[DFT-r2SCAN] Ca₂MgZn₃Sn₄ (P4̄m2, no. 115): total DOS at the Fermi energy calculated with SOC = 0.20 per eV per atom
[DFT-r2SCAN] FeUSe₃ (Cmcm, no. 63): Fe–Se nearest-neighbor distance = 2.51 Å, U–Se nearest-neighbor distance = 2.90 Å
[DFT-HSE06] CsCl-type ThTe: calculated energy gap including spin-orbit interaction = 0.00 eV
[DFT-r2SCAN] Sm2Zn(SO4)2(TeO3)2 (P-1): electron effective mass me* at 5° to [111̄] = 1.3 m₀, electron effective mass me* at 24° to [11̄1] = 4.7 m₀, electron effective mass me* at 3° to [11̄1̄] = 14 m₀